We ran HSE on chromium substituting for lanthanum in A-type La2O3 (charge -2, spin 5/2, about C1 symmetry, nucleus: La with 8 O at 2.35 to 2.92 Å, 5.52 Å from the atom with the most spin) (remark: hardly checked against measurements for such a metal; this charge is never the stable one; the ground state is unsure; the isotropic part lacks core polarization) and found that its smallest-magnitude principal value of the ¹³⁹La hyperfine tensor is 1.98 MHz, its ¹³⁹La A-tensor principal component (intermediate in magnitude) is 2.02 MHz and its ¹³⁹La A-tensor principal component (largest in magnitude) is 2.79 MHz.